With r2SCAN meta-GGA, we obtain for UO3 (uranium trioxide) [P6/mmm] a ΔHf of -3.18 eV/atom. Experiment gives UO3 (phase not stated) a formation enthalpy of -1221 kJ/mol, or -3.164 eV/atom (298 K).
With DFT (PBEsol), we obtain for Ti6C5N [C2/m] a ΔHf of -1.12 eV/atom.
With PET-OMAD-S (machine-learned potential), we obtain for AuSbS [C2/m] a ΔHf of -0.09 eV/atom.
With r2SCAN+rVV10, we obtain for InSc2Te [P63/mmc] a ΔHf of -0.83 eV/atom.
Calculations on BiSO [I4/mmm] with r2SCAN meta-GGA yield a ΔHf of -0.89 eV/atom.
With DFT (PBEsol), we obtain for VTiCr2N4 [Cm] a ΔHf of -1.05 eV/atom.
Calculations on In5N2P2Sb [R3m] with HSE06 hybrid DFT (remark: doubtful: it includes the strain energy of another functional's geometry) yield a ΔHf of 0.10 eV/atom.
With RPA@r2SCAN, we obtain for AlSbO4 (aluminum antimonate) [Cmcm] a ΔHf of -2.09 eV/atom.
Calculations on Au6PdHf [C2] with r2SCAN meta-GGA yield a ΔHf of -0.28 eV/atom.
With HSE06 hybrid DFT, we obtain for Zr6SiP2 [P-62m] a ΔHf of -1.08 eV/atom.
With SevenNet-0 (machine-learned potential), we obtain for ordered HfSn0.5Ge0.5O4 [Pmmm] a ΔHf of -2.58 eV/atom.
Calculations on NbMoSi2C4 [P3m1] with r2SCAN meta-GGA (remark: doubtful: it includes the strain energy of another functional's geometry) yield a ΔHf of 0.04 eV/atom.
Calculations on SnPbLi2S2Se2 [P2] (P2 chemical order, 44% hetero-pairs) with r2SCAN meta-GGA yield a ΔHf of -0.92 eV/atom.
Calculations on MnNaCs2H6 [P-3m1] with DFT (PBEsol) yield a ΔHf of -0.16 eV/atom.
With r2SCAN meta-GGA, we obtain for Ag5Sn [Amm2] a ΔHf of 0.05 eV/atom.
With DFT (PBEsol), we obtain for Ga3In3PSb5 [Pm] a ΔHf of -0.10 eV/atom.
With optB86b-vdW, we obtain for Ir7V [P-6m2] (remark: doubtful: it includes the strain energy of another functional's geometry) a ΔHf of -0.21 eV/atom.
Calculations on ZrLi2Rb2S4 [C2] with optB88-vdW (remark: doubtful: it includes the strain energy of another functional's geometry) yield a ΔHf of -1.58 eV/atom.
Calculations on HfAl2CdO6 [P-6m2] with DFT-LDA yield a ΔHf of -2.41 eV/atom.
With vdW-DF2, we obtain for Sc2Ru4GaZn [P4/mmm] a ΔHf of -0.32 eV/atom.
With SevenNet-0 (machine-learned potential), we obtain for MgZr3Ir2NiZn2 [Amm2] (remark: doubtful: it relaxed to a cell whose proportions differ from the given one's by over 8%) a ΔHf of -0.57 eV/atom.
Calculations on PbFeCaSrO6 [F-43m] with AM05 (remark: doubtful: it includes the strain energy of another functional's geometry) yield a ΔHf of -1.83 eV/atom.
Calculations on MgTl2HfTe4 [P42/mcm] with PET-OMAD-S (machine-learned potential) yield a ΔHf of -0.45 eV/atom.
With DFT (PBEsol), we obtain for Gd6TaO12 [R-3] a ΔHf of -3.43 eV/atom.
With optB88-vdW, we obtain for ordered ScInSe0.5S2.5 [Cm] (remark: doubtful: it includes the strain energy of another functional's geometry) a ΔHf of -1.39 eV/atom.
Calculations on Ni5Mn [Cmmm] with r2SCAN meta-GGA (remark: doubtful: it includes the strain energy of another functional's geometry) yield a ΔHf of -0.12 eV/atom.
With rVV10, we obtain for ZnLi7 [Fm-3m] a ΔHf of -0.05 eV/atom.
With DFT (PBEsol), we obtain for ZnMn3La2Si4 [P-4m2] (FM) a ΔHf of -0.53 eV/atom.
With AM05, we obtain for AuCdTi4 [Pmmn] (remark: doubtful: it includes the strain energy of another functional's geometry) a ΔHf of -0.21 eV/atom.
With r2SCAN meta-GGA, we obtain for AgBaF6 [R-3m] a ΔHf of -2.24 eV/atom.
Calculations on Fe3Mo [Cmcm] with MACE-MPA-0 (machine-learned potential) yield a ΔHf of 0.08 eV/atom.
With r2SCAN meta-GGA, we obtain for HgNaSe [C2/m] (remark: doubtful: it includes the strain energy of another functional's geometry) a ΔHf of -0.71 eV/atom.